According to DFT-r2SCAN, SmCa4AsS4 (space group I4/m, no. 87) has a ρ_calc of 3.56 g/cc and a formation energy ΔE_cp relative to the most competing phases of 51 meV per atom. At the r²SCAN+U level, the gadolinium aluminum titanium oxide GdAlTiO5 (space group P-1, no. 2) shows a ρ_calc of 5.52 g/cc and a formation energy ΔE_cp relative to the most competing phases of 30 meV per atom.